First-principles data

1. non-crystalline InGaZnO$_4$, reaction Ga-O + HBr → Ga-Br + H-O of one molecule with one Ga-O bond, at one 1.91 Å Ga–O bond chosen for a low-energy product, with the attacked Ga bonded to 5 O and the leaving O bonded to 3 Ga at 125° and 131° to the bond, in the product: r2SCAN+rVV10 (remark: a learned potential made the glass; other bonds change too; the molecule falls apart with no barrier) Bader effective charge of the Ga being attacked 1.87 e, Bader charge on the leaving O atom -1.30 e, AIM charge on the bromine atom from the reactant molecule -0.62 e, atoms-in-molecules (AIM) net charge of the transferred hydrogen 0.62 e
2. amorphous In$_2$O$_3$ (a-In$_2$O$_3$), In atom (bonded to 6 O; 2.25 Å from the defect) at an O vacancy holding one H (charge +1; as H on metal; the missing O was bonded to 4 In; nearest metals In at 1.9 Å, In at 2.2 Å, In at 2.2 Å, In at 2.7 Å and In at 3.4 Å): r2SCAN (remark: not checked against measurements; a learned potential made the glass; without the cell's charged background, about 0.2 eV higher per unit of positive charge; with the core hole its sign may differ) initial-state In 1s core-level shift (CLS) from the mean In binding energy in the defect-free film 0.48 eV, initial-state chemical shift of the In 1s XPS binding energy from the same atom's defect-free value 0.16 eV
3. α-quartz SiO$_2$ [P3$_2$21], Hf-F pair ($\mathrm{Hf_{Si}}$–$\mathrm{F_{i}}$), net spin moment: 0 μB for charge +1, 1 μB for charge 0, metastable defect configuration for charge 0: HSE06 (remark: it has rearranged away from the named sites; the same atoms are lower as another defect; the carrier changes its orbital on the way; one vibration describes it poorly; such barriers missed their lab check, and real ones can be far lower) classical hole-capture energy barrier from the crossing of the configuration-coordinate curves, initial charge 0 1.12 eV
4. C [Fd-3m], Ca on C's site, neutral: HSE06 (remark: rough, as its electronic state depends on the k-points) separation between the calcium atom and each of its 2 nearest carbon atoms 1.81 angstrom, force constant k of the Ca–C stretch (2 nearest C atoms) 27.5 eV/Å², 3rd to 4th shortest Ca–C interatomic distance 2.05 angstrom, spring constant for stretching between calcium and the 3rd to 4th closest carbon atoms 19.3 eV/Å²
5. TaCl5 adsorbed on Al-terminated Al3Ta(110) precovered with 7.2 Cl per nm², 1.4 nm² cell: r2SCAN+rVV10//rev-vdW-DF2 (remark: the same calculation in rev-vdW-DF2 missed its lab check on clean surfaces; the surface itself rearranges; the layer rearranges into a lower form than its reference; may include a further rebuilding of the surface; it binds differently on the clean surface) change in adsorption energy relative to the clean surface (positive = weaker binding) 1.87 eV
6. clean Cu(100), gain peak (mostly the C-H stretch of CH3 bonded to N) in the infrared difference spectrum (after less before, reacting groups only, field normal to the surface, 20 cm-1 line width) of the step SiMe3(NMe2) → SiMe3* + NMe2*, simulation cell of 1.0 nm²: r2SCAN+rVV10 (remark: such values missed their lab check in r2SCAN+rVV10; the product may have lower forms) wave number (harmonic) 2970 cm^-1
7. the aqueous cleavage of the Ti-N bond of TiF3-NHTi(OH)3 (a cluster model of the oxidised surface of a nitride of Ti) by HCl, 3 further explicit waters, etchant at 1 mol/L, its parts already together, a path on which the metal first binds the new group: PBE0-D3(BJ)/SMD//B3LYP-D4 (remark: this method missed its lab check; the change with temperature is unreliable; the metal has fewer neighbors than in many solids, so may react far more easily than its film; the metal may hold too few waters; ωB97M-V's barriers on metals are below measured ones; forms with a further bridge, which can be much lower, were left out) log10(k$_{Eyring}$/s⁻¹) per bond at 80 °C with 1 mol/L pre-associated etchant 6.8
8. the gas-phase dissociation TeCl(OtBu) → TeCl + OtBu: CCSD(T)//ωB97X-D3(BJ) (remark: not checked against measurements) dissociation energy at 0 K 2.42 eV
9. amorphous ternary oxide containing gallium and zinc in a mole ratio of 1 to 2, O atom (bonded to 1 Ga and 3 Zn; 2.56 Å from the defect) at an O vacancy holding two H (charge +2; as one H on metal and a hydroxyl; the missing O was bonded to 1 Ga and 3 Zn; nearest metals Ga at 1.7 Å, Zn at 2.3 Å, Zn at 2.8 Å, Zn at 3.0 Å and Zn at 3.4 Å): LAK on r2SCAN geometries (remark: such values missed their lab check; a learned potential made the glass) NQCC C_Q for ¹⁷O -2.46 MHz
10. W adatom on the Si/W-terminated (110) surface of C11b WSi$_2$, ideal bulk-truncated surface: PBEsol + transition-state theory with r2SCAN vibrations (remark: the same calculation in r2SCAN missed its lab check on pure metals' adatoms; its lowest form is W on Si's site plus Si adatom; this ideal face wouldn't be stable in equilibrium; may not be converged with the cell's size) common logarithm of the surface mass-transport product δD (cm³/s) across [$\bar{1}$10] in stoichiometric material at 100 °C -64.1, common logarithm of the surface mass-transport product δD (cm³/s) across [$\bar{1}$10] in stoichiometric material at 300 °C -45.1, common logarithm of the surface mass-transport product δD (cm³/s) across [$\bar{1}$10] in stoichiometric material at 400 °C -39.9
11. Mo [Im$\bar{3}$m], suspended (110)-oriented film, 4.91 nm in thickness,, 22-atomic-layer-thick film: r2SCAN (remark: this method missed its lab check on elements' work functions) work function Φ 4.60 eV
12. 2H-AlN, Na atom occupying an Al lattice site, net spin moment: 2 μB for charge 0, 1 μB for charge -1, metastable defect configuration for charge -1: DD-r2SCAN (remark: such values missed their lab check) ΔE$_{rel}$ at q = 0, initial geometry q = -1 0.77 eV, Huang-Rhys parameter for charge state 0, from the relaxed geometry of charge state -1 12, ħΩ (charge 0, 0/-1 configuration coordinate) 57 meV, ΔE$_{rel}$ at q = -1, initial geometry q = 0 0.84 eV, Huang-Rhys parameter for charge state -1, from the relaxed geometry of charge state 0 12, ħΩ (charge -1, 0/-1 configuration coordinate) 62 meV
13. interstitial O in amorphous In-Ga-Zn oxide (In:Ga:Zn = 3:2:1), charge -2, as an oxide ion, with O bonded to Ga at 1.84 Å, Zn at 2.00 Å, Zn at 2.19 Å, In at 2.20 Å: r2SCAN (remark: a learned potential made the glass; a lower form exists) highest harmonic LVM wavenumber of the defect in a rigid host 617 cm^-1, QTAIM charge of that O atom -1.31 e
14. formation of RuO$_2$(GeH$_3$O)(OH) from RuO$_4$ and GeH$_4$ via gas-phase addition: ωB97M-V//ωB97X-D3(BJ) Eckart tunnelling correction κ for the highest-energy TS at 100 °C 1.3, Eckart tunnelling correction κ for the highest-energy TS at 200 °C 1.2, Eckart tunnelling correction κ for the highest-energy TS at 300 °C 1.1, Eckart tunnelling correction κ for the highest-energy TS at 400 °C 1.1
15. AlAs [F-43m], Mn on Al's site at the Al core of the perfect 60° dislocation, Burgers vector 1/2⟨110⟩, line along ⟨110⟩, glide plane (111), core structure: glide set, with a 5/7 ring and a single period, one defect per 16.1 Å of line: r2SCAN (remark: this method missed its lab check in Si) dislocation binding energy of the defect with charge 0, positive if attractive 1.25 eV
16. HfZrO$_4$ [P2$_1$], Cr interstitial, ordered alloy: r2SCAN (remark: a lower state may be missing) N$_{unpaired}$ (q = +5) 1, N$_{unpaired}$ (q = +4) 2, N$_{unpaired}$ (q = +3) 3, N$_{unpaired}$ (q = +2) 2, N$_{unpaired}$ (q = -1) 1, N$_{unpaired}$ (q = -2) 0.0
17. MFM capacitor at V = 0 (film: Pca21 Hf$_{0.5}$Zr$_{0.5}$O$_2$ (001), both electrodes: TiN (111) with Ti termination), 8 cation planes thick, ordered alloy, rock-salt TiN strained to fit the film, abrupt single-domain model, polarization counted from cubic fluorite, polarized from bottom to top, with one added H atom in the top electrode, one per 79 Å², neutral cell, planes counted from the interface that the polarization points away from: r2SCAN+rVV10 (remark: not checked against measurements; the film became distorted at an interface) local band energy relative to E$_F$ in cation plane 7, with the defect minus without -0.02 eV, local band energy relative to E$_F$ in cation plane 8, with the defect minus without -0.01 eV
18. rutile TiO$_2$, F-F pair ($\mathrm{F_{O}}$–$\mathrm{F_{O}}$), charge +1, spin 1/2, about C1 symmetry, nucleus: Ti with 6 O at 1.86 to 2.03 Å, 2.87 Å from the atom with the most spin: DD-PBE0 on HSE06 geometries (remark: this charge is never the stable one) net spin within the atom's Voronoi cell 0.105 electrons
19. O vacancy near the interface of SiO$_2$ on Si$_{0.25}$Ge$_{0.75}$(001) at its own lattice constant, at a depth of 2.9 Å in amorphous SiO$_2$ from interface 2, 2-fold coordinated by Si: HISS (remark: one site in one model; the same calculation in HSE06 missed its lab check) Hubbard U of the defect level, U_eff, with q = +1 as the middle charge state -2.87 eV
20. wurtzite GaN, Fe-Be pair ($\mathrm{Fe_{Ga}}$–$\mathrm{Be_{i}}$), charge state 0, Cs symmetry: HSE06 at r2SCAN's lattice interatomic distance d_Be–N from the defect Be, averaged over 2 adjacent N atoms 1.612 angstrom
21. R3m-phase InGaZnO$_4$ doped on the In site at Mn/(Mn + In) = 11.1 at.% (1.4×10²¹ Mn atoms/cm³), Ga/Zn layer-ordered crystal, periodic neutral dopants, pristine r2SCAN cell, no SOC: TASK on r2SCAN geometries (remark: not checked against measurements; one dopant per cell can't show mixed charge states) host-band free-carrier density normalised to the dopant density 0.00
22. YPtGe$_2$ [Immm], r2SCAN-optimized geometry with lattice parameters a < b < c: PBEsol + Boltzmann transport with a constant mean free path (remark: the same calculation in r2SCAN missed its lab check; so anisotropic that a polycrystal's value can lie far from the mean) effective carrier density derived from the magnitude of the averaged Hall coefficient at 295 K 2.10 ×10²² cm⁻³, ratio of Hall mobility to mean free path (in nm) at 295 K 1.23 cm²/Vs
23. dissociative electron capture by gaseous NbF$_5$(PH$_3$) to give NbF$_4$(PH$_3$) + F⁻: CCSD(T)//ωB97X-D3(BJ) (remark: not checked against measurements) thermodynamic threshold (T = 0 K) 2.03 eV
24. reaction Al(hfac)Cl2* → Al(hfac)Cl* + Cl* on Al/Cu-terminated θ-CuAl2(101), hfac: hexafluoroacetylacetonate: RPBE//rev-vdW-DF2 (remark: an earlier saddle may be higher) TS energy vs. gas-phase reactant 0.33 eV